DFT results

According to SevenNet-l3i5 (machine-learned potential), LiYbCd (space group P6̄m2, No. 187) has an average volume per atom of 26.0 Å3/atom. According to MACE-MPA-0 (machine-learned potential), CsGaCl₃ (space group Pm3̄m, No. 221) has a bulk modulus K of 32 GPa.